Simulation summary

reduced-density amorphous InGaZnO$_4$ (ρ = 4.75 g cm⁻³), 24 Ga atoms, undefected host, quenched structure no. 4
functional: LAK on r2SCAN geometries
remark: such values missed their lab check; a learned potential made the glass
⁷¹Ga C_Q magnitude averaged over all sites: 18.7 MHz
average magnitude of C_Q(⁷¹Ga) for the 22 Ga atoms bonded to 4 O: 19.2 MHz